Calculated properties

HSEsol predicts that Hf₂Mo₃Pt (R3̄m, No. 166) (lattice fixed to that of Hf₂Ta₃Pt) (remark: without LO-TO splitting) has a highest zone-center phonon frequency of 253 cm-1.
PET-OMAD-S (machine-learned potential) gives Cd₃ZnSe₃Te (Cm, No. 8) (pressurized to 1.5 GPa) (remark: without LO-TO splitting) a highest zone-center phonon frequency of 206 cm-1.
r2SCAN+D4 predicts that Na₄Be₄AsP₃ (I4mm, No. 107) (pressurized to 9 GPa) (remark: without LO-TO splitting) has a highest zone-center phonon frequency of 643 cm-1.
AM05 gives BaSn₂Te₃ (P3̄m1, No. 164) (remark: without LO-TO splitting) a highest zone-center phonon frequency of 135 cm-1.
PET-MAD-S 1.6 (machine-learned potential) predicts that Ga₃Al₂N₂As₃ (I4̄m2, No. 119) (remark: without LO-TO splitting) has a highest zone-center phonon frequency of 554 cm-1.
GGA-PBEsol predicts that Pd3Cu5 (Cmmm) (+2.4% uniaxial strain along [001]) (remark: without LO-TO splitting) has a highest zone-center phonon frequency of 250 cm-1.
HSE06+D3 gives solid hydrogen peroxide (HO) ((110)-plane biaxial strain: +1.6%) (remark: without LO-TO splitting) a highest zone-center phonon frequency of 3439 cm-1.
MACE-MPA-0 (machine-learned potential) gives PbCd₃S₂Te₂ (P3m1, No. 156) (lattice fixed to that of HgCd₃S₂Te₂) (remark: without LO-TO splitting) a highest zone-center phonon frequency of 240 cm-1.